First-principles data

Task: estimate the r2SCAN result for AlNaGe₂O₆ [C2/c, monoclinic].
Answer: ΔE_hull 27 meV per atom, cohesion energy 5.18 eV/atom and D_calc 3.73 g/cm^3

Task: estimate the r2SCAN result for V₂Te₂O₉ [Fdd2, orthorhombic].
Answer: elastic tensor component C11 75.7 GPa, elastic tensor component C12 14.9 GPa, elastic tensor component C13 27.9 GPa, elastic tensor component C22 75.8 GPa, elastic tensor component C23 15.3 GPa and elastic tensor component C33 90.4 GPa